Calculated properties

compound & symmetry & theory & result \\
\hline
triclinic C17H12BrNO & P-1 & r2SCAN+rVV10 & Pugh's ratio B/G 2.02; longitudinal wave speed cL 3.55 km/s; transverse sound velocity 1.94 km/s; average sound velocity 2.16 km/s; Debye temperature (ΘD) 299 K; minimum lattice thermal conductivity 0.89 W/m-K \\
tetragonal ordered ScMg0.5Zn1.5 & P4/mmm & r2SCAN & E_f -0.31 eV per atom \\